SnGe3Se4 in Cm, +4.5% shear strain between [001] and [010] | DFT (PBEsol) | avg. NN distance r$_{NN}$: 2.675 angstrom | shortest Se–X distance (X in the first shell): 2.627 angstrom | longest center-to-vertex distance in the Se coordination polyhedron: 3.201 angstrom
GeSb$_{2}$SeTe$_{3}$, ultrathin sheet, uniaxially strained by -1% along a shortest lattice vector | DFT (PBEsol) | E(ε) − E(0): 0.761 meV per atom | 2D uniaxial stress σ (positive in tension): -0.980 N/m
Ta$_{3}$B$_{2}$Si in P$\bar{3}$m1, #164 | DFT (PBEsol) | mean density of states in a window of roughly ±0.2 eV centred on E$_{F}$: 0.371 states/eV per atom
WTa$_2$CN$_2$ in Pm, No. 6 | optB88-vdW | calculated bandgap energy: 0.0 eV